According to PBE+U, GdAgW2O8 in C2/m has an E_f of -2.37 eV/atom. At the PBE+U level, rhombohedral Mn3PO7 in R3m shows an E_f of -2.13 eV/atom. According to rev-vdW-DF2, tetragonal Cu2CdPbO4 in P4mm has an E_f of -0.71 eV/atom. According to PET-OMAD-S (machine-learned potential), Mo6PtSi in Pm-3 has an E_f of -0.28 eV/atom.